DFT results

r2SCAN predicts that Hf2SrPbO6 [P4/mmm] (remark: doubtful) has a hole effective mass mh* harmonically averaged over directions of 1.494 mₑ.

r2SCAN predicts that a 2D sheet of MgSnO2 (in-plane εxx = εyy = +2%) has an average distance from each atom to its closest neighbor of 1.994 angstrom, a geometric thickness (center to center of the outermost atoms) of 6.646 angstrom, a minimum distance from O to its nearest neighbors of 1.928 angstrom and a longest O–neighbour distance in the first coordination sphere of 2.856 angstrom.

PBEsol predicts that thortveitite-type Y2Si2O7 has a minimum Y–neighbor distance d_min of 2.233 angstrom.

rSCAN gives Sn2SbNbO6 [P4/mmm] a DOS near EF (about ±0.2 eV) of 0.218 states/eV per atom.

r2SCAN gives GaCuS2 [Ama2] a ΔE relative to the I-42d configuration of 50.80 meV atom⁻¹.

PBEsol gives a 2D sheet of ZrSSe (in-plane εxx = εyy = -0.8%) an average distance from each atom to its closest neighbor of 2.584 angstrom, a geometric thickness (center to center of the outermost atoms) of 3.053 angstrom, a minimum distance from Zr to its nearest neighbors of 2.537 angstrom and a longest Zr–neighbour distance in the first coordination sphere of 2.678 angstrom.

PBE predicts that GaAgCs2Cl6 [P-3m1] has a me* of 0.73 mₑ.

revPBE predicts that AlTlAs2 [P4/mmm] (external pressure of 3 GPa) (remark: doubtful) has a DOS near EF (about ±0.2 eV) of 0.387 states/eV per atom.

PET-MAD-S 1.6+D3(BJ) (machine-learned potential) predicts that ordered GaAs0.875P0.125 [P3m1] (under biaxial strain of -2.4% in the (0001) plane) has a minimum optical phonon frequency ω_min at the Γ point (imaginary modes negative) of 31.30 cm^-1.

PBEsol predicts that ordered In0.5Ga0.25Al0.25Sb0.25As0.75 [Cm] (-4.5% uniaxial deformation along [100]) has an E(ε) − E(0) of 16.21 meV atom⁻¹ and an axial stress under uniaxial loading (tensile positive) of -4.075 GPa.

PBE predicts that Ni3PtGe2Si2 [P4mm] (under biaxial strain of -3% in the (001) plane) has a lattice parameter along the a axis of 3.210 angstrom, a unit cell dimension c of 10.04 angstrom, a ρ of 9.190 g cm⁻³, an average distance from each atom to its closest neighbor of 2.384 angstrom, a longest Pt–neighbour distance in the first coordination sphere of 2.842 angstrom and an out-of-plane strain normal to (001) of 2.576 %.

PET-OMAD-S (machine-learned potential) predicts that PtCu [Cmmm] (at 12 GPa) has an enthalpy difference with respect to the CsCl-type structure of 34.68 meV atom⁻¹.

PBE predicts that ordered In0.25Sc0.25Al0.5N [Pm] (in the unit cell of InGaAl2N4) (remark: doubtful) has a hole effective mass mh* harmonically averaged over directions of 1.646 mₑ.

GFN1-xTB (tight binding) gives ordered W0.5Mo0.5Se2 [P-6m2] (-1.5% uniaxial deformation along [0001]) an E(ε) − E(0) of 1.133 meV atom⁻¹ and an axial stress under uniaxial loading (tensile positive) of -1.306 GPa.

PBEsol gives CaS3 [Pmm2] (at 0.5 GPa) (remark: doubtful: the k-mesh, or the interpolation on it, may be too coarse) an atomic volume of 20.6 Å^3/atom.

PBEsol gives pyrolusite (MnO2) (remark: not the ground state; doubtful) a DOS near EF (about ±0.2 eV) of 0.212 states/eV per atom and a near-EF spin polarization of 34.40 %.

HSE06 gives CrSe [P63/mmc] (remark: not the ground state) a net magnetic moment μ of 1.99 μB per atom.

LDA gives ZrTe2 [P-3m1] a DOS near EF (about ±0.2 eV) of 0.341 states/eV per atom and an average Fermi velocity of 5.347 10⁵ m/s.

PBE+D3(BJ) predicts that ReMoSSe3 [P3m1] has an atomic volume of 18.8 Å^3/atom.

r2SCAN gives a 2D sheet of ordered W0.5Mo0.5O3 (in-plane εxx = εyy = +2%) (remark: doubtful) a valence band maximum below the vacuum level of 9.27 eV.

GFN1-xTB (tight binding) gives SiGe7 [Amm2] (+2.4% shear strain between [100] and [010]) an E(ε) − E(0) of 1.205 meV atom⁻¹ and a τ_shear of 0.669 GPa.

LDA predicts that NdLaO3 [P3m1] (under biaxial strain of -1.6% in the (0001) plane) has an out-of-plane strain normal to (0001) of 2.001 %.

PBEsol predicts that ordered ZnSn0.5Si0.5O3 [R3] (under biaxial strain of +1% in the (11-20) plane) has an atomic volume of 10.0 Å^3/atom.

r2SCAN predicts that ordered Hg0.375Zn0.625S [Pm] (+1% uniaxial deformation along [010]) has a calculated lowest direct band-gap energy E_dir of 1.193 eV.